At the MACE-MPA-0+D3(BJ) (machine-learned potential) level, orthorhombic Sn3ZnO4 (space group Amm2, #38) (-1% biaxial strain in the (001) plane) (remark: without LO-TO splitting) shows a highest zone-center phonon frequency of 511 cm⁻¹.
At the PBEsol level, Cu2SiSeS3 (space group P1) (remark: without LO-TO splitting) shows a highest zone-center phonon frequency of 484 cm⁻¹.
At the PET-OMat-S (machine-learned potential) level, monoclinic Rb2BaThSe4 (space group P2/m, #10) (remark: without LO-TO splitting) shows a highest zone-center phonon frequency of 160 cm⁻¹.
According to r2SCAN, rhombohedral ordered CaS0.5Se0.5 (space group R-3m, #166) (remark: without LO-TO splitting) has a highest zone-center phonon frequency of 268 cm⁻¹.
At the PBEsol level, tetragonal HgSnAs2 (space group I-42d, #122) (remark: without LO-TO splitting) shows a highest zone-center phonon frequency of 220 cm⁻¹.
At the HISS level, Nb3Pt4 (space group I4/mmm) (remark: without LO-TO splitting) shows a highest zone-center phonon frequency of 258 cm⁻¹.
According to PBEsol, monoclinic SrZrAs2O8 (space group C2/m, #12) (at 4 GPa) (remark: without LO-TO splitting) has a highest zone-center phonon frequency of 926 cm⁻¹.
According to r2SCAN, monoclinic Ca2N2F (space group C2/c, #15) (+1% biaxial strain in the (001) plane) (remark: without LO-TO splitting) has a highest zone-center phonon frequency of 1239 cm⁻¹.